Simulation summary

BaSrPI (R-3m) (gap: G0W0, wavelength: 450, thickness: 500) was studied in an independent-particle absorption spectrum (r2SCAN, shifted to G0W0's gap), where its computed optical absorption edge minus bandgap equals 0.01 eV, its index of refraction n for 450 nm light equals 2.58 and its Δn at 450 nm equals 0.057.
Within r²SCAN, monoclinic I₃Pr₃Ru (P2₁/m) is found to have a formation enthalpy of -1.19 eV atom⁻¹.
Within r2SCAN+rVV10, cubic Co₂NbSn is found to have a formation enthalpy of -0.16 eV atom⁻¹.
orthorhombic CsPbSb (Imm2) was studied in r2SCAN+rVV10, where its formation enthalpy equals -0.45 eV atom⁻¹.